- an isolated pair of neutral Ca and Zn atoms, lowest electronic state found, relative to the separate atoms: scalar-relativistic LDA (remark: not checked against measurements) interaction energy (3 Å apart) -0.183 eV, interaction energy (3.25 Å apart) -0.249 eV
- free pair of neutral ruthenium and cesium atoms, lowest state found, referenced to the free atoms: scalar-relativistic ωB97M-V (remark: not checked against measurements) interaction energy (2.4 Å apart) -0.771 eV